r2SCAN with HSE06 band edges predicts that an O vacancy (V(O)) in Ra2B5O9I (space group #34) (4c lattice site at (0.23, 0.3, 0.05) in reduced coordinates) (remark: further charges may be stable) has a transition level above valence band (+2/0) of 3.13 eV and a transition level below conduction band (+2/0) of 2.21 eV. r2SCAN+U predicts that double perovskite BaLaMn2O6 has a magnetisation of 0.68 T and a spin polarisation at Fermi level of 100 %. Experiment gives BaLaMn2O6 (P4/mmm) a saturation moment per atom of 0.6 μB (A-site ordered perovskite, tetragonal, in 5 T field, magnetization). DFT (r2SCAN) gives aluminum tantalate (space group #12) a nearest neighbours (Ta–O) of 1.81 Å and a nearest neighbours (Al–O) of 1.82 Å. DD-RSH-CAM gives a substitutional As impurity at the In site (As(In)) in indium gallium zinc oxide (space group #160) (remark: further charges may be stable) a transition level above valence band (+2/0) of 3.64 eV and a transition level below conduction band (+2/0) of 0.83 eV.